[DFT (r²SCAN)] cubic Ba2MnTeO6 (Fm-3m): r²SCAN bandgap before the G₀W₀ correction = 1.02 eV
[DFT (r²SCAN)] rock-salt manganous oxide, start: r²SCAN: r²SCAN bandgap before the G₀W₀ correction = 1.64 eV
[DFT (r²SCAN)] tetragonal FeTaO4 (iron orthotantalate) (I4_1md), start: r²SCAN: r²SCAN bandgap before the G₀W₀ correction = 1.67 eV
[DFT (r²SCAN)] tetragonal MnFeO2 (I4_1/a): r²SCAN bandgap before the G₀W₀ correction = 0.61 eV
[DFT (r²SCAN)] rhombohedral CrVO3 (R32), start: r²SCAN: r²SCAN bandgap before the G₀W₀ correction = 0.49 eV
[DFT (r²SCAN)] γ-manganese(IV) oxide (C2/m), start: r²SCAN: r²SCAN bandgap before the G₀W₀ correction = 0.79 eV
[DFT (r²SCAN)] triclinic Na2NiFeO4 (P-1), start: r²SCAN: r²SCAN bandgap before the G₀W₀ correction = 0.55 eV
[DFT (r²SCAN)] monoclinic FeOsO4 (P2_1/c), start: r²SCAN: r²SCAN bandgap before the G₀W₀ correction = 0.20 eV